Simulation summary

Q: What does DFT-r2SCAN give for calcium palladium gold germanide (CaPdAuGe2) [No. 119]?
A: The plasma frequency is 5.37 eV, the rms Fermi velocity is 7.08 ×10⁵ m/s, the resistivity times mean free path is 13.2 ×10⁻¹⁶ Ω m², the lowest plasma frequency is 5.05 eV, the highest plasma frequency is 5.94 eV and the resistivity times mean free path along best axis is 11.6 ×10⁻¹⁶ Ω m².

Q: What does DFT-r2SCAN give for ScPd5Zn4 [P4/mmm]?
A: The plasma frequency is 5.42 eV, the rms Fermi velocity is 7.66 ×10⁵ m/s, the resistivity times mean free path is 13.3 ×10⁻¹⁶ Ω m², the lowest plasma frequency is 3.69 eV, the highest plasma frequency is 6.10 eV and the resistivity times mean free path along best axis is 10.7 ×10⁻¹⁶ Ω m².

Task: estimate the DFT-r2SCAN result for Sr5Mg2In intermetallic [No. 55].
Answer: plasma frequency 2.20 eV, rms Fermi velocity 3.16 ×10⁵ m/s, resistivity times mean free path 34.2 ×10⁻¹⁶ Ω m², lowest plasma frequency 2.01 eV, highest plasma frequency 2.49 eV and resistivity times mean free path along best axis 27.8 ×10⁻¹⁶ Ω m²

Task: estimate the DFT-r2SCAN result for Ti4Cr2C3P3 [C2/c].
Answer: plasma frequency 1.23 eV, rms Fermi velocity 1.19 ×10⁵ m/s, resistivity times mean free path 46.6 ×10⁻¹⁶ Ω m², lowest plasma frequency 1.19 eV, highest plasma frequency 1.27 eV and resistivity times mean free path along best axis 43.8 ×10⁻¹⁶ Ω m²